Calculated properties

* (101) face of alpha-cristobalite SiO2 carrying 4.9 hydroxyls per square nanometre as single silanols, adsorbed product of the step O-SiHMe(OEt)* + O3 → O-SiH(OEt)(OOOMe)* (earlier: SiHMe(OEt)2 binds at O-H and loses OEt as EtOH), θ = 0.61 nm⁻²: r²SCAN on r²SCAN+rVV10 geometries (remark: the product may have lower forms) vacuum level with the adsorbate relative to that of the adsorbate-free surface -0.29 eV
* diffusion of the Ru vacancy along the coincidence interface of RuAl(110) with Ti-terminated TiN(111), near-coincidence 13:21 cell, rotated through 11.3°, TiN layer under 1.7% and -1.2% in-plane strain: DFT (r2SCAN) (remark: this method missed its lab check; an idealized interface) ΔE_seg (reference: same defect in bulk RuAl, negative = segregation favored) -0.32 eV
* cubic diamond (C), Ge_C-Mg_C, charge -1, spin 1/2, about Cs symmetry, nucleus: C with 4 C at 1.49 to 1.58 Å, 2.24 Å from the atom with the most spin, mean of 2 alike: r²SCAN on HSE06 geometries (remark: in a test radical the isotropic part was over 25% off the all-electron value) isotropic ¹³C hyperfine coupling constant 37.5 MHz, ¹³C anisotropic hyperfine parameter b (A∥ = a + 2b) 1.53 MHz
* hydroxylated monoclinic HfO2(-111), with 2.3 terminal OH, 2.3 bridging OH and 2.3 H2O per nm², C atom (in C5H5Mg; bonded to H, 2 C and Mg; one of 5 alike) of the adsorbed product of the step O-H* + MgCp2 → O-Mg(C5H5)* + CpH, coverage 0.76 per nm²: HSE06 ΔSCF on r²SCAN+rVV10 geometries (remark: not checked against measurements; the product may have lower forms) ΔBE(C 1s) vs. C bonded to H, 2 C and Mg in MgCp2(g) -1.11 eV
* RuF5* → RuF4* + F* on Ru/Si-terminated RuSi(110) (CsCl-type) with 14.4 Si per nm² already adsorbed, periodic surface cell of 0.97 square nanometres: harmonic transition-state theory on optB88-vdW//rev-vdW-DF2 (remark: the same calculation in rev-vdW-DF2 missed its lab check on clean surfaces' barriers; no saddle was found on the path; may be too fast, as any rise to the separated fragments isn't counted; further bonds break past the saddle) log₁₀ of the surface reaction probability per collision from the gas phase at 300 °C 0.0
* fcc Ag, vacancy-mediated vanadium diffusion on the Ag sublattice, path: the lowest for long-range travel: DFT (PBEsol) migration barrier 0.89 eV
* polar Pca2₁ HfO2 with cation-site fractions of 9.38% Sc and 9.38% V, zero pressure, one Hf26Sc3V3O64 SQS: DFT (LDA) mean static relative permittivity at constant strain 32.1, clamped static relative permittivity along a (long axis) 31.0, εb at fixed strain (static) 37.8, εc at fixed strain (static, polar axis) 27.4
* H-passivated Ge(100)-(2×1), each dimer atom bonded to one H, reaction Ge-H* + Si2Cl6 → Ge-Si(SiCl3)Cl2* + HCl (ligand exchange on a hydrogen-ended surface; SiCl3 = trichlorosilyl), 1.28 nm² simulation cell: r²SCAN+rVV10 interatomic distance of the newly created Si-Ge bond in the reaction product 2.37 angstrom
* wurtzite CdS (P63mc) with I on 1.39% of the S sites (2.8×10²⁰ cm⁻³), periodic array of neutral dopants, at the undoped r2SCAN+rVV10 lattice, no spin-orbit coupling: DFT (r2SCAN) (remark: not checked against measurements) EF − EC 0.676 eV
* H/Si0.25Ge0.75(001)-(2×1) (covered except at the reacting site), band of the antisymmetric deformation of GeH3 bonded to Si (4 modes per cell) at the reacting site after the step Ge2H6(g) → GeH3* + GeH3* (at the two atoms of one dimer (bare Si and bare Si)), slab model with a cell area of 2.5 nm²: DFT (PBEsol) (remark: not checked against measurements; the product may have lower forms) infrared band strength per cell for out-of-plane polarisation 2.0 km/mol
* W [Im-3m], Ir on W's site at the 1/2⟨111⟩ 71° mixed dislocation, Burgers vector 1/2⟨111⟩, line along ⟨111⟩, glide plane (110), one defect per 8.2 Å of line: DFT (PBEsol) dNN(Ir) at the dislocation core 2.49 angstrom, Löwdin charge on Ir at the dislocation core 0.30 e, distance of the lowest-energy site from the dislocation core centre 1.3 angstrom, excess Voronoi volume of its most stable site in the clean dislocation core -3.1 %
* gaseous Zr(MeCp)Me, name: methyl(methylcyclopentadienyl)zirconium: CCSD(T)//ωB97X-D3(BJ) (remark: not checked against measurements) ionisation energy (vertical) 5.93 eV, first adiabatic ionization energy 5.71 eV, vertical EA 0.37 eV
* monoclinic ZrO2 [P2_1/c, no. 14], Zr_i, M_tot = 0 μ_B at q = +4, M_tot = 1 μ_B at q = +3: DFT (r2SCAN) (remark: from an extrapolated curve; such barriers missed their lab check, and real ones can be far lower) electron capture barrier Eb (classical, CCD, initial charge state q = +4) 0.52 eV
* surface-bound COH on aluminum-terminated Ni2Al3(10-11): optB88-vdW//rev-vdW-DF2 (remark: the same calculation in rev-vdW-DF2 missed its lab check) formation energy referenced to gas-phase CH4, H2O and H2 1.44 eV
* rutile GeO2 [P4_2/mnm, no. 136], Ni_Ge, charge -2, spin 1, about D2h symmetry, nucleus: Ge with 6 O at 1.80 to 1.93 Å, 3.43 Å from the atom with the most spin, mean of 4 alike: r²SCAN on HSE06 geometries (remark: the isotropic part lacks core polarization) isotropic component of the germanium-73 hyperfine tensor -3.41 MHz, anisotropic ⁷³Ge hyperfine coupling constant b (A∥ = a + 2b) -0.11 MHz
* a-In–Ga–Zn–O with cation ratio In:Ga:Zn = 1:4:1, 12 In atoms, undefected host, quenched structure no. 5: HSE06 on r²SCAN geometries (remark: such values missed their lab check, which had only other elements; a learned potential made the glass) all-site mean magnitude of C_Q (e²qQ/h) for ¹¹⁵In 238 MHz, mean absolute ¹¹⁵In C_Q of the 7 InO5 sites 268 MHz, mean absolute ¹¹⁵In C_Q of the 4 InO6 sites 197 MHz